Computed values

Task: estimate the RPBE on r²SCAN geometries result for Mn migration by the vacancy mechanism in IrAl (Pm-3m) (on Ir's site, paired with a vacancy of Ir) (remark: not checked against measurements; may not be converged with the cell's size).
Answer: solute-vacancy binding energy (positive if they attract) -0.18 eV

Task: estimate the r²SCAN ΔSCF on HSE06 geometries result for an O atom (bonded to 3 Al at 1.83 to 1.87 Å; 2.4 Å from the defect's centre; 4.7 Å into the amorphous Al2O3 from the interface) at an O vacancy (charge +2; 3.7 Å into the amorphous Al2O3 from the interface) in a stack of amorphous Al2O3 on amorphous SiO2 (remark: atoms' shifts narrowly missed their lab check; one small model of the interface; includes a wider rearrangement of the stack).
Answer: core-level O 1s binding-energy shift (relative to the same atom without the defect) 1.04 eV